Calculated properties

Q: What does binary-encounter-Bethe (BEB) theory on G0W0 levels//ωB97X-D3(BJ) give for gaseous InCl2(NHtBu) (name: (tert-butylamido)dichloroindium) (remark: not checked against measurements)?
A: The electron energy at the ionization cross section maximum is 74 eV.

Q: What does harmonic transition-state theory on r2SCAN+rVV10//rev-vdW-DF2 give for Co(tmeda)Cl2(ads) + SiI3(ads) → Co(tmeda)Cl(ads) + SiClI3(ads) on CoSi2(110) with mixed Co/Si termination (tmeda: tetramethylethylenediamine) (remark: the same calculation in rev-vdW-DF2 missed its lab check on barriers; close to its periodic image, so may depend on the cell's size; only an estimate, as no saddle converged)?
A: The log10 of the forward rate constant in site⁻¹ s⁻¹ at 200 °C and unit coverages is 7.0, the log10 of the forward rate constant in site⁻¹ s⁻¹ at 300 °C and unit coverages is 8.2, the log10 of the forward rate constant in site⁻¹ s⁻¹ at 400 °C and unit coverages is 9.0 and the log10 of the site-normalized backward rate constant in s⁻¹ at unit coverages, 300 °C is 13.1.

Task: estimate the r²SCAN result for an ordered alloy with Si substituting for 1 of 8 P atoms in InP in F-43m (neutral In8P7Si supercell, space group F-43m, uniaxial tension along [111], all other stress components relaxed).
Answer: interatomic distance of the most elongated In-P neighbor pair at 0% strain in tension 2.569 angstrom, interatomic distance of the most elongated In-P neighbor pair at 1% strain in tension 2.580 angstrom, interatomic distance of the most elongated In-P neighbor pair at 2.5% strain in tension 2.599 angstrom, interatomic distance of the most elongated In-P neighbor pair at 5% strain in tension 2.638 angstrom, interatomic distance of the most elongated In-P neighbor pair at 7.5% strain in tension 2.684 angstrom and interatomic distance of the most elongated In-P neighbor pair at 10% strain in tension 2.740 angstrom

Q: What does r²SCAN give for Mn on Si's site in 3C-SiC in F-43m (net spin 4 μB at charge -1 and 5 μB at charge -2) (remark: one charge would lose its carrier to a band; such barriers missed their lab check, and real ones can be far lower)?
A: The classical electron-capture energy barrier from the crossing of the configuration-coordinate curves, initial charge -1 is 0.25 eV and the Marcus barrier for conduction-band electron capture by the -1 charge state is 0.25 eV.